Calculated properties

Compound  System  Method  Remark  Result
reaction MoH2Cp2* → MoHCp2* + H* on Mo(110) precovered with 6.8 O per nm²  1.75 nm² cell  harmonic transition-state theory on rev-vdW-DF2  this method missed its lab check on clean surfaces' barriers; an adsorbate's ring lies on the surface, and has nearly left its metal; may be too fast, as any rise to the separated fragments isn't counted  log10 of the rate constant of the forward reaction in s⁻¹ at 200 °C 12.1; log10 of the rate constant of the forward reaction in s⁻¹ at 300 °C 12.3; log10 of the rate constant of the forward reaction in s⁻¹ at 400 °C 12.4
elementary step CH₂CC(O)O* + * → CHCC(O)O* + H* on Ir(100)  -  harmonic transition-state theory on RPBE//rev-vdW-DF2  -  log10 of the rate constant of the forward reaction in s⁻¹ at 200 °C 8.9; log10 of the rate constant of the forward reaction in s⁻¹ at 300 °C 9.7; log10 of the rate constant of the forward reaction in s⁻¹ at 400 °C 10.2; log10 of the site-normalized backward rate constant in s⁻¹ at unit coverages, 300 °C 7.1
reaction HCOOH* → HCO* + OH* on Rh(211) precovered with 1.7 hfac per nm²  1.78 nm² cell, hfac: hexafluoroacetylacetonate  harmonic transition-state theory on RPBE//rev-vdW-DF2  the layer has a lower arrangement that the search missed; the search may have missed a lower arrangement of the layer  log10 of the rate constant of the forward reaction in s⁻¹ at 200 °C 2.6; log10 of the rate constant of the forward reaction in s⁻¹ at 300 °C 4.3; log10 of the rate constant of the forward reaction in s⁻¹ at 400 °C 5.5; log10 of the site-normalized backward rate constant in s⁻¹ at unit coverages, 300 °C -0.6
the reaction Ru(chd)* → Ru* + chd* on Ru(10-11)  chd: 1,3-cyclohexadiene  harmonic transition-state theory on RPBE//rev-vdW-DF2  an adsorbate's ring lies on the surface, and has nearly left its metal; DFT didn't follow the whole path  log10 of the rate constant of the forward reaction in s⁻¹ at 200 °C -0.3; log10 of the rate constant of the forward reaction in s⁻¹ at 300 °C 2.0; log10 of the rate constant of the forward reaction in s⁻¹ at 400 °C 3.6